DFT results

Calculations on C$_{5}$H$_{4}$MgN$_{2}$O$_{5}$ in #4 with r2SCAN+rVV10 yield an exfoliation energy without layer relaxation of 75.3 meV Å⁻², a centre-to-centre layer separation in the crystal of 6.14 Å and a closest atomic contact between neighboring layers of 1.70 Å. Calculations on AgBSe$_{2}$ in #15 with r2SCAN+rVV10 yield an exfoliation energy without layer relaxation of 31.2 meV Å⁻², a centre-to-centre layer separation in the crystal of 4.21 Å and a closest atomic contact between neighboring layers of 3.27 Å. Calculations on C26H22N4O10Zn2 in P-1 with r2SCAN+rVV10 yield an exfoliation energy without layer relaxation of 25.4 meV Å⁻², a centre-to-centre layer separation in the crystal of 4.68 Å and a closest atomic contact between neighboring layers of 2.07 Å. With r2SCAN+rVV10, we obtain for C$_{26}$H$_{24}$Cd$_{2}$N$_{6}$O$_{14}$ in #2 an exfoliation energy without layer relaxation of 23.6 meV Å⁻², a centre-to-centre layer separation in the crystal of 6.34 Å and a closest atomic contact between neighboring layers of 1.72 Å. Calculations on C$_{20}$H$_{34}$N$_{4}$O$_{18}$U$_{2}$ in #2 with r2SCAN+rVV10 yield an exfoliation energy without layer relaxation of 21.2 meV Å⁻², a centre-to-centre layer separation in the crystal of 6.20 Å and a closest atomic contact between neighboring layers of 2.20 Å. With r2SCAN+rVV10, we obtain for C$_{8}$H$_{6}$Cl$_{2}$Cu$_{2}$N$_{4}$ in #14 an exfoliation energy without layer relaxation of 43.1 meV Å⁻², a centre-to-centre layer separation in the crystal of 5.73 Å and a closest atomic contact between neighboring layers of 2.61 Å.